Calculated properties

| formula | space group | case | method | remark | formation enthalpy [eV per atom] |
|---|---|---|---|---|---|
| Al1 Cd1 In1 O4 | - | two-dimensional crystal | GGA-PBE | - | -1.66 |
| orthorhombic Al6 Mo1 Ti2 | No. 21 | - | r²SCAN | - | -0.17 |
| trigonal Bi1 Ca1 Mg2 P1 | No. 156 | - | DFT-LDA | - | -0.75 |
| monoclinic Mo2 Ta1 W2 | No. 8 | - | GGA-PBE | doubtful: it includes the strain energy of another functional's geometry | -0.08 |
| Ti2TaMoSe8 | Pmm2 | - | r2SCAN+rVV10 | doubtful: it includes the strain energy of another functional's geometry | -0.99 |
| hexagonal F14 Ni3 Sr4 | No. 189 | - | PBE+U | - | -3.39 |
| tetragonal Al1 Bi1 Pd4 Y4 | No. 83 | - | AM05 | doubtful: it includes the strain energy of another functional's geometry | -0.83 |
| cubic N1 Sn3 Tl1 | No. 221 | - | PET-OMat-S (machine-learned potential) | - | 0.42 |
| ZrSnS2Se2 | Pm | - | SCAN | doubtful: it includes the strain energy of another functional's geometry | -0.99 |
| Ge2ZrSiO6 | P4/mmm | - | SevenNet-0 (machine-learned potential) | - | -1.78 |
| monoclinic As4 Ba1 Cu9 Mn1 | No. 12 | - | GGA-PBE | - | -0.16 |
| orthorhombic Cu1 Ni3 | No. 65 | - | GGA-PBE | - | 0.08 |